Calculated properties

Crystal, Case, Functional, Remark, Result
"N-WCl4* on amorphous Si3N4 (4.3 NH2 nm⁻², 4.3 NH nm⁻²) formed from WCl5 and N-H* by HCl elimination", "reaction WCl4* + H2 → WHCl3* + HCl, 1.16 nm² of surface per supercell", r²SCAN+rVV10, not checked against measurements; its edge-sharing tetrahedra may be unusually reactive; one patch of a glass that a learned potential made; the slab has a lower form, "energy barrier with respect to the adsorbed state 1.22 eV; ΔE‡ relative to the separated reactants 1.14 eV; reaction energy with the products still adsorbed, referenced to the separated reactants 0.76 eV; ΔE_r for non-interacting reactants going to non-interacting products 1.23 eV; ΔE_des (gaseous product) 0.47 eV"
"SiO2 (amorphous, F coverage 4.1 nm⁻²)", "etch step (*O)SiF3 + ClF3(g) → *OClF2 + SiF4(g) (ClF3 breaking the last Si-O back bond; once the site has reacted with 1 HF), Si site with initial Si-F bond lengths of 1.56, 1.57 and 1.57 Å and Si-O of 1.61 Å, cleavage of the 1.61 Å bond, 1.45 nm² surface cell", HSE06-D3(BJ)//r²SCAN+rVV10 with a ωB97M-V cluster correction, "r2SCAN+rVV10 missed its lab check on barriers; a lower path may exist; one patch of a glass that a learned potential made; one site of one small amorphous model; the surface is metastable, as it has a lower form", "reaction barrier measured from the adsorbed initial state 0.62 eV; saddle-point energy relative to the separated-reactant asymptote 0.43 eV; overall E_a (max. rise from any state to a later one, incl. desorption) 0.62 eV"
amorphous TiO2 with 4.1 OH/nm², "reaction O-H* + HfCp(OMe)3 → O-Hf(OMe)3* + CpH (HfCp(OMe)3 = (cyclopentadienyl)trimethoxohafnium), 1.46 nm² of surface per supercell", optB88-vdW//r²SCAN+rVV10, r2SCAN+rVV10 missed its lab check on barriers; a higher saddle may lie on the way; one patch of a glass that a learned potential made, energy barrier with respect to the adsorbed state 0.89 eV; ΔE‡ relative to the separated reactants -1.35 eV
otherwise clean silicon (001)-(2×1) surface, "reaction SiHCl* → Si* + HCl(g) (elimination from an adsorbed fragment; the group's Cl leaves with one of its own H atoms) bridging the two atoms of one dimer (Si and Si), slab model with a 2.36 nm² lateral cell", r²SCAN+rVV10, not checked against measurements; its electronic state is in doubt; the path was followed in a higher electronic state; the products lie above the transition state; the saddle covers only part of the step, energy barrier 0.84 eV
clean Si(001)-(2×1) with one subsurface Sb atom just below the reaction site, "reaction SiH2Cl2(g) → SiHCl2* + H* (dissociative adsorption) at the two atoms of one dimer (bare Si and bare Si), slab model with a 2.36 nm² lateral cell", HSE06-D3(BJ)//r²SCAN+rVV10, r2SCAN+rVV10 missed its lab check on barriers; its electronic state is in doubt, activation energy with respect to the adsorbed reactant 0.26 eV; ΔE_TS with reactants at infinite separation as reference -0.31 eV; reverse barrier 2.02 eV; energetic span of the reaction path (largest rise from any state to a later one) 0.26 eV
otherwise clean Si(111)-2×2 with adatoms, "reaction Br* + H* → HBr(g) (recombinative desorption) at an adatom and the nearest rest atom (Si-Br and Ge-H), 1.54 nm² cell", rev-vdW-DF2//r²SCAN+rVV10, r2SCAN+rVV10 missed its lab check on barriers; the saddle may be that of another motion, "energy barrier 1.61 eV; E_b,rev referenced to the adsorbed products 0.01 eV; effective energy barrier including the desorption step (largest climb from any state to any later state) 1.97 eV"
TiN(100) (clean surface), "reaction Hf(NEtMe)4 → Hf(NEtMe)3* + NEtMe* (Hf(NEtMe)4 = tetrakis(ethylmethylamido)hafnium), 1.16 nm² of surface per supercell", RPBE//r²SCAN+rVV10, r2SCAN+rVV10 missed its lab check on barriers; crowded by its periodic images, energy barrier with respect to the adsorbed state 1.25 eV; ΔE‡ relative to the separated reactants 2.64 eV
clean GaSb (110), "reaction Sn (adatom) + Ga (top layer) → Sn (top layer) + Ga (adatom) (an adatom's exchange into the top layer), slab model with a 1.58 nm² lateral cell", HSE06-D3(BJ)//r²SCAN+rVV10, not checked against measurements, energy barrier 0.99 eV; reverse barrier 1.12 eV
"hydroxylated monoclinic HfO2(-111), with 2.3 terminal OH and 2.3 bridging OH per nm²", "reaction O-H* + Zr(NMe2)4 → O-Zr(NMe2)3* + HNMe2 (first ligand exchange), 1.31 nm² cell", r²SCAN+rVV10, this method missed its lab check on barriers, "activation energy with respect to the adsorbed reactant 0.04 eV; ΔE_TS with reactants at infinite separation as reference -3.18 eV; E_b,rev referenced to the adsorbed products 0.35 eV"
(100) germanium with a 2×1 dimer reconstruction and every dimer atom singly H-terminated, "etch step (*Ge)2(*GeH)GeF + HF(g) + NH3(g) → (*Ge)(*GeH)GeF2 + *GeH + NH3(g) (HF breaking the Ge-Ge back bond, with NH3 as the proton's relay), simulation box with 1.28 nm² in-plane area", r²SCAN+rVV10, this method missed its lab check on barriers; a higher saddle may lie on the way; the saddle covers only a later part of the step, reaction barrier measured from the adsorbed initial state 1.48 eV; saddle-point energy relative to the separated-reactant asymptote 0.22 eV
AlN(0001) slab in which three of every four top aluminum atoms carry NH2 and the fourth carries NH3, "reaction NH2* + AcOH → OAc* + NH3 (AcOH = acetic acid), 1.00 nm² of surface per supercell", r²SCAN+rVV10, this method missed its lab check on barriers; a lower path may exist; the polar slab has an unscreened field, "energy barrier with respect to the adsorbed state 2.76 eV; ΔE‡ relative to the separated reactants 2.13 eV; largest on-path barrier, referenced to a local minimum along the path 2.89 eV"
amorphous Al2O3 with 7.2 OH/nm², "reaction O-H* + Mo(NtBu)2(NMe2)2 → O-Mo(NtBu)2(NMe2)* + HNMe2 (Mo(NtBu)2(NMe2)2 = bis(tert-butylimido)bis(dimethylamido)molybdenum) at a full inhibitor layer of bis(dimethylamino)dimethylsilane (bound by SiMe2(NMe2)2 + H* → SiC4H12N* + C2H7N; 1.8 per nm²), 1.11 nm² of surface per supercell", optB88-vdW//r²SCAN+rVV10, not checked against measurements; an unconfirmed saddle; crowded by its periodic images; one patch of a glass that a learned potential made; the slab has a lower form, energy barrier with respect to the adsorbed state 1.25 eV
hydroxyl-terminated hexagonal La2O3(0001) with a surface OH density of 10.0 nm⁻², "reaction O-H* + O-HfCl3* → (O)2HfCl2* + HCl (later ligand exchange; following O-H* + HfCl4 → O-HfCl3* + HCl; the grafted Hf is bonded to one O and two OH of the surface), slab model with a 1.20 nm² lateral cell", RPBE//r²SCAN+rVV10, r2SCAN+rVV10 missed its lab check on barriers; a lower path may exist; the saddle may be that of another motion, "energy barrier 1.40 eV; E_b,rev referenced to the adsorbed products 0.16 eV; effective energy barrier including the desorption step (largest climb from any state to any later state) 1.40 eV"
"Si(001)-(2×1), otherwise clean, 1 subsurface As atom under the site", "reaction H* + H* → H2(g) (recombinative desorption) at the two atoms of one dimer (Si-H and Si-H), slab model with a 2.36 nm² lateral cell", HSE06-D3(BJ)//r²SCAN+rVV10, r2SCAN+rVV10 missed its lab check on barriers; its electronic state is in doubt, "energy barrier 2.60 eV; E_b,rev referenced to the adsorbed products 0.56 eV"